Simulation summary

| Compound | Symmetry | Functional | Result |
|---|---|---|---|
| NbTi | Fd-3m, no. 227 | MS0 | density of states within about 0.2 eV of the Fermi level 1.910 states/eV per atom; mean Fermi velocity 3.324 10⁵ m/s |
| Zr3SSeTe4 | P3m1 | PBEsol | density of states within about 0.2 eV of the Fermi level 0.210 states/eV per atom |